Computed values

SnGe₃Se₄, two-dimensional crystal, -1.6% biaxial strain in its plane; PBE+SOC; electron effective mass m*: 0.16 m_e
monoclinic TlCoVO₄ (space group Cm); PBE+U; formation energy: -1.68 eV per atom
ZrHfN2 (space group P4/mmm); r²SCAN; average volume per atom: 11.8 Å³ per atom
Mg2ZnO3 (space group P-3m1), +0.75% biaxial strain in the (0001) plane; GW (G0W0 from PBE); theoretical minimum direct band gap: 5.064 eV